Crystal & Symmetry & Case & Functional & Remark & Result & expt. \\
\hline
Te12Th7 & P-6 & neutral Te monovacancy (site 3 of 4), simulation box of 38 atoms & HISS & - & near-Fermi-level density of states (DOS, window half-width ≈ 0.4 eV) 0.249 states/eV per atom & - \\
Nb3Te & Pm-3n & - & HSE06 & - & near-Fermi-level density of states (DOS, window half-width ≈ 0.4 eV) 0.435 states/eV per atom & - \\
Zr2TaSnSe8 & Pm & sheet, 2 layers & r2SCAN+D3(BJ) & - & near-Fermi-level density of states (DOS, window half-width ≈ 0.2 eV) 0.250 states/eV per atom & - \\
HfFeIn5 & Pmmm & - & PBEsol & - & near-Fermi-level density of states (DOS, window half-width ≈ 0.4 eV) 0.547 states/eV per atom; maximum local spin moment 1.405 μB & - \\
O3SiZn & Pnma & - & rigid-ion Morse (force field) & - & bulk modulus B0 242 GPa & O3SiZn (ilmenite): bulk modulus 216 GPa (K' assumed 4, static compression XRD) \\
AgCu5Ti4 & Cmmm & - & r2SCAN & - & V/N 14.3 Å^3/atom & - \\
CsNaSbTl & R3m & - & HSE06 & - & V/N 40.5 Å^3/atom & - \\
O8P2W & P-3m1 & atomically thin sheet, 1 monolayer & r2SCAN & doubtful: it includes the strain energy of another functional's geometry & E_f -2.13 eV/atom & - \\
Si & Ia-3 & - & r2SCAN & - & length of lattice vector a 6.649 Å & a = 6.636 Å (bc8) \\
ordered In0.1Ga0.3Al0.6As0.6Sb0.4 & C2 & - & HSE06 & - & E_f -0.39 eV/atom & - \\
Nb8Pd & I4/mmm & neutral H in an interstitial position, 27-atom cell, Pd-rich growth conditions & HSE06 & doubtful: it includes the strain energy of another functional's geometry & formation enthalpy -0.52 eV & - \\
Cs2NiP2S6 & P2_1/c & neutral antisite S on the P sublattice, 44-atom cell, μi = μi(pure element) & r2SCAN & - & formation enthalpy 3.14 eV & - \\
ordered In0.25Ga0.75Se & Cm & atomically thin sheet, 1 monolayer & r2SCAN+D4 & doubtful & CBM depth below vacuum 3.92 eV & - \\
In2Ga2AlAs5 & I-4m2 & (100) surface, 6.2 Å film & HSE12s+SOC & - & calculated direct gap Eg,dir 1.190 eV & - \\
HfZr3Sn2N2 & P3m1 & Ti substituting for Zr (site 1 of 3), 1 in 12 & r2SCAN & - & length of lattice vector a 3.285 Å; c lattice constant 14.56 Å; average distance from the dopant site to its 3 nearest neighbors 2.127 Å; atomic volume change ΔΩ/Ω0 -0.949 % & - \\
Ga4Ir2RuSr & R-3m & substitutional Au impurity at the Ru site, 1 in every 4 substituted & r2SCAN & - & length of lattice vector a 4.231 Å; c lattice constant 27.63 Å; average distance from the dopant site to its 8 nearest neighbors 2.671 Å; atomic volume change ΔΩ/Ω0 1.023 % & - \\